bare TiN(100), reaction Ru(EtCp)2 → C14H17Ru* + H* (by C-H scission, on the surface's metal atoms; Ru(EtCp)2 = bis(ethylcyclopentadienyl)ruthenium) at a full inhibitor layer of acetic acid (bound by AcOH → C2H3O2* + ½ H2; 5.6 per nm²), 1.78 nm² cell, gas at 10 Pa
functional: transition-state theory on rev-vdW-DF2//r2SCAN+rVV10
remark: not checked against measurements; from a constrained structure, not a true saddle; the final products' energy is unknown; with estimated vibrations
log10 of the net rate per site in s⁻¹ at 150 °C, ignoring competing reactions: -33.1
log10 of the net rate per site in s⁻¹ at 250 °C, ignoring competing reactions: -26.9
log10 of the net rate per site in s⁻¹ at 350 °C, ignoring competing reactions: -22.7

Si2H6/Ir(111), clean surface, coverage 0.98 per nm², reacted: split into Si2H2 (on Ir) and 4 × H (on Ir), 4 Si-H bonds opened
functional: rev-vdW-DF2
shortest Si_ads–Ir_surf bond distance: 2.28 angstrom

H2O on β-Si3N4(0001) with 6.0 Si-H and 6.0 NH per nm², adsorbed without dissociation, 0.67/nm²
functional: RPBE-D3//r2SCAN+rVV10
remark: not checked against measurements
electronic adsorption energy ΔE_ads, exothermic negative: -0.35 eV

non-crystalline SiO2 with 1 mol of OH per 6 mol of Si (simulation cell Si36O75H6), reaction Si-O + H2O → Si-OH + H-O of one molecule with one Si-O bond, at a typical Si–O–Si linkage of 171°, breaking bond 1.61 Å, target Si bonded to 4 O, leaving O to 2 Si
functional: r2SCAN+rVV10
remark: the glass is a bond-switching model
calculated band gap at Γ of the host cell before the molecule is added: 6.28 eV
calculated band gap Eg of the simulation cell (Γ point, pre-reactive complex): 6.05 eV
calculated Γ-point band gap of the cell at the transition state: 6.11 eV
calculated product-state energy gap of the cell at the Gamma point: 6.15 eV

aqueous cleavage of the Si-P bond of SiH2(OH)-PH2 (a cluster model of phosphorus-doped silicon) by OH⁻, 3 added explicit waters, c(etchant) = 1 mol/L, along the associative path
functional: PBE0-D3(BJ)/SMD//B3LYP-D4
remark: this method missed its lab check
Gibbs free energy of the product complex relative to the separated reactants at 25 °C: -64.2 kJ/mol

a-SiO_x with x = 1.5 (simulation cell: Si44O66), reaction Si-Si + H2O → Si-OH + H-Si of one molecule with one Si-Si bond, at one 2.41 Å bond picked for a low transition state, with the attacked Si bonded to 2 O and 2 Si, and the leaving Si to 4 Si at angles of 97°, 118° and 121° to the bond
functional: r2SCAN+rVV10
remark: the glass is a bond-switching model
ZPVE contribution to the reactant-complex energy (w.r.t. the infinitely separated molecule and glass): 0.11 eV
zero-point energy correction to the transition-state energy relative to the free gas and the empty glass: -0.03 eV
ZPE correction to the reaction energy (from the gas-phase molecule and pristine glass): 0.04 eV

a free-standing (0001) film of 2 cation layers cut from wurtzite (P63mc) GaN, bare, faces named by its polarization as cut
functional: r2SCAN+rVV10
remark: not checked against measurements; the film left that phase as it relaxed, and what it became depends on the search
⟨d_bond⟩ in cation layer 1 from the P+ face: 1.841 angstrom
⟨d_bond⟩ in cation layer 2 from the P+ face: 1.842 angstrom

the gas-phase abstraction Ru(CH2CHCHCH2)(PhEt) + Cl → Ru(cyclo[C(CH2CH2)CHCHCHCHCH])(CH2CHCHCH2) + HCl, PhEt: ethylbenzene
functional: r2SCAN-D4//ωB97X-D3(BJ)
remark: the same calculation in ωB97M-V missed its lab check on transition metals' reaction enthalpies
reaction enthalpy ΔHr (298 K): -26.0 kJ/mol

bixbyite In2O3 (Ia-3), Ni on In's site, charge -1, spin 1, on the In site with 6 O at a mean 2.18 Å, about S6 symmetry, nucleus: Ni with 6 O at 2.15 Å, part of the defect and with the most spin
functional: HSE06
remark: transition-metal guests' couplings missed their lab check; much of the isotropic part may be the PAW potential's error; the orbital term is left out, and may be large
principal component of A(⁶¹Ni) with the smallest absolute value: 67.0 MHz
nickel-61 hyperfine interaction tensor eigenvalue of second-largest magnitude: 67.0 MHz
largest-magnitude eigenvalue of the nickel-61 hyperfine coupling tensor: 87.5 MHz
core-polarisation contribution to a_iso(⁶¹Ni): 88.7 MHz

α-quartz silicon(IV) oxide, F incorporated on the O sublattice complexed with Zr incorporated on the Si sublattice, charge -1, atom: O with 1 Si at 1.60 Å and 1 Zr at 1.96 Å, 2.0 Å from the defect
functional: r2SCAN
ground-state Bader charge of O: -1.46 e
Bader charge difference Δq of O (defective minus pristine crystal): 0.16 e

otherwise H-covered 4H-SiC(11-20), band of the Si-H stretch of SiH bonded to three C (the higher in wavenumber of 2 such; 2 modes per cell) at the reacting site before the step SiH4(g) → SiH3* + H* (at two bonded surface atoms (bare Si and bare C)), 1.1 nm² cell
functional: r2SCAN+rVV10
remark: not checked against measurements
out-of-plane IR intensity per cell: 41 km/mol

gas-phase reaction Pd(hfac)2 + H2 → PdH(hfac) + Hhfac, hfac: hexafluoroacetylacetonato
functional: transition-state theory on r2SCAN-D4//ωB97M-V
remark: not checked against measurements; the saddle lies below the separated products; oxidative addition wasn't searched
log10(k_obs/s⁻¹) under pseudo-first-order conditions, 100 Pa co-reactant, 200 °C: -6.3
log10(k_obs/s⁻¹) under pseudo-first-order conditions, 100 Pa co-reactant, 300 °C: -3.1
log10(k_obs/s⁻¹) under pseudo-first-order conditions, 100 Pa co-reactant, 400 °C: -1.9

single adatom of Cu on Co(0001) with one quarter of its top-layer sites taken by Mn
functional: RPBE
remark: the added element's arrangement is assumed
nearest Co neighbor distance in the transition-state geometry of the most favorable hop: 2.32 angstrom
adatom z coordinate at the saddle point of the easiest hop, with the clean surface's topmost atom at z = 0: 1.69 angstrom
QTAIM (Bader) charge at the saddle point of the lowest-barrier hop: -0.05 e
abs(μ_spin) on the adatom (Hirshfeld, easiest-hop saddle): 0.09 μ_B

clean NiSi(010) surface (indexed in Pnma with b as the shortest axis), Cl atom (in Cl4Si2; bonded to Si, and to Ni of the surface) of reacted Si2Cl6 (split into Cl4Si2 (on Ni and Si) and 2 × Cl (on Si)), 0.89 nm⁻² coverage
functional: r2SCAN+rVV10
remark: the thin slab distorts; the surface is metastable, as it has a lower form; other products may be lower
bonded Cl–Si distance: 2.13 angstrom
r(Cl_ads–Ni_surf): 2.54 angstrom
Δz above the uppermost heavy atom of the adsorbate-free surface: 2.6 angstrom

pristine Mo(110), MoCl5 adsorbed on a full inhibitor layer of butylamine (bound by BuNH2 → C4H10N* + ½ H2; 5.9 per nm²), less one molecule per cell,, 1.54 nm² supercell
functional: r2SCAN+rVV10
remark: it binds more strongly between the inhibitors; the adsorbed precursor is ionized, so this holds only at about one per cell
minimum Cl(molecule)–H(inhibitor) distance: 2.66 angstrom
Δz of the precursor's Mo from the undisturbed layer's top heavy atom, positive above it: 1.6 angstrom
Bader charge of the adsorbate: -0.79 e

fluorinated wurtzite ZnO(10-10), with 11.9 F per nm², reaction ZnH2* → Zn vacancy + ZnH2(g) at a top Zn atom (originally bonded to 4 F and 1 O), 1.34 nm² cell
functional: rev-vdW-DF2//r2SCAN+rVV10
remark: not checked against measurements; a state may be metastable; the surface is metastable, as it has a lower form
energy change on desorption of the etch product: 1.62 eV

monoclinic hafnium dioxide, C incorporated on the O sublattice complexed with C incorporated on the O sublattice, charge -2, on the O site with 4 Hf at 2.14 to 2.25 Å and the O site with 3 Hf at 2.04 to 2.14 Å, atom: C with 1 C at 1.55 Å and 4 Hf at 2.11 to 2.25 Å, part of the defect
functional: PBEsol ΔSCF on r2SCAN geometries
remark: such values missed their lab check
C 1s BE shift referenced to the C_i defect with charge +4: -10.12 eV

bare cubic TaN(100), distorted, reaction MoF6 → MoF5* + F*, surface cell area 1.54 nm², p = 10 Pa
functional: transition-state theory on r2SCAN+rVV10
remark: this method missed its lab check on sticking probabilities; a lower path may exist; a structure isn't fully relaxed; its electronic state is in doubt; the ideal slab's distortion is peculiar to this cell
log10 of the net rate per site in s⁻¹ at 150 °C, ignoring competing reactions: 4.2
log10 of the net rate per site in s⁻¹ at 250 °C, ignoring competing reactions: 4.2
log10 of the net rate per site in s⁻¹ at 350 °C, ignoring competing reactions: 4.2
log10 of the net rate per site in s⁻¹ at 450 °C, ignoring competing reactions: 4.1

RhF3 adsorbed on the Rh(111) surface
functional: rev-vdW-DF2
remark: this method missed its lab check; some starts fell apart, so it may be short-lived
adsorbate binding energy (negative = attractive): -3.71 eV
formation energy referenced to solid Rh and gas-phase HF and H2: 1.11 eV

fluorine impurity at the (11-21)[1-100] symmetric tilt boundary in hexagonal close-packed ruthenium, one solute per 0.84 nm² of boundary area
functional: r2SCAN
remark: this method missed its lab check
segregation energy at the preferred site with respect to the substitutional position in bulk Ru (negative = exothermic): -1.14 eV

pristine Cu(111) against a methylated amorphous SiO2 model of SiOCH bearing 2.8 Si-CH3 and 1.4 OH groups per nm², initial uptake of bis(cyclopentadienyl)cobalt after the inhibitor acetic acid (100 Pa; a layer with a one-molecule gap in each cell wherever it stays, which leaves SiOCH with none), precursor supplied at 10 Pa
functional: transition-state theory on rev-vdW-DF2//r2SCAN+rVV10 (no better than guessing on published processes)
remark: this method missed its lab check on sticking probabilities; first steps on ideal surfaces, not a film's selectivity; one patch of a glass that a learned potential made; the slab may have a lower form; this approach missed its lab check on selectivity; uptake on Cu(111) is rough
log10 uptake rate on Cu(111) minus log10 uptake rate on SiOCH at 150 °C: -6.2
log10 uptake rate on Cu(111) minus log10 uptake rate on SiOCH at 250 °C: -6.1
log10 uptake rate on Cu(111) minus log10 uptake rate on SiOCH at 350 °C: 5.4

the gas-phase ligand exchange Si(CH3)3(N(CH3)2) + AlCl3 → SiCl(CH3)3 + Al(N(CH3)2)Cl2
functional: PBE0-D3(BJ)//ωB97X-D3(BJ)
remark: not checked against measurements
reaction enthalpy ΔHr (298 K): -7.1 kJ/mol

cubic yttrium(III) oxide, Ge diffusing interstitially, path: the lowest for long-range travel, charge +4
functional: r2SCAN
remark: not checked against measurements
lowest eigenvalue of the saddle-point elastic dipole tensor relative to the orientation-averaged ground state (positive for lattice expansion): -16.3 eV
intermediate principal value of the saddle-point elastic dipole tensor relative to the orientation-averaged ground state (positive = expansive): -6.3 eV
largest principal value of the saddle-point elastic dipole tensor relative to the orientationally averaged ground-state dipole tensor (positive for lattice expansion): 3.8 eV

gas-phase reaction Zr(OMe)3(OiPr) → Zr(OMe)2(OiPr) + OMe
functional: a collision-limit estimate on ωB97M(2)//PBE0-D3(BJ)
remark: not checked against measurements
upper bound on log10(k∞/s⁻¹) at 200 °C: -32.0
upper bound on log10(k∞/s⁻¹) at 300 °C: -22.9
upper bound on log10(k∞/s⁻¹) at 400 °C: -16.5